First-principles data

When calcium silicon nitride (CaSiN2) in I-42d is calculated with DFT-r2SCAN, the energy of formation is -1.5 eV/atom.

When CeRuSbO in P4/nmm is calculated with rev-vdW-DF2 (remark: doubtful: it includes the strain energy of another functional's geometry), the energy of formation is -1.7 eV/atom.

We ran DFT-PBEsol on Co2AgS4 in Fd-3m and found that its energy of formation is -0.4 eV/atom.

When Cu8In3Sn in R3m is calculated with PET-MAD-S 1.6 (machine-learned potential), the energy of formation is 0.0 eV/atom.

When La3Sb2Te in P-3m1 is calculated with DFT-PBEsol, the energy of formation is -1.4 eV/atom.

We ran DFT-r2SCAN on TaFeCo4 in F-43m (remark: doubtful) and found that its energy of formation is -0.1 eV/atom.

When Cd5Hg2Te7 in R3m is calculated with PET-MAD-S 1.6 (machine-learned potential), the energy of formation is -0.5 eV/atom.

When ZrNb3C2P2 in P3m1 is calculated with r2SCAN+rVV10+SOC, the energy of formation is -1.0 eV/atom.

We ran PET-MAD-S 1.6 (machine-learned potential) on Sc2Ru4GaSn in P4/mmm and found that its energy of formation is -0.5 eV/atom.

When VMo2S4Te2 in P3m1 is calculated with r2SCAN+D3(BJ), the energy of formation is -0.7 eV/atom.

When CsEuTe2 in P63/mmc is calculated with DFT-PBEsol, the energy of formation is -1.3 eV/atom.

We ran DFT-r2SCAN on Pb2CdS3 in I4/mmm and found that its energy of formation is -0.7 eV/atom.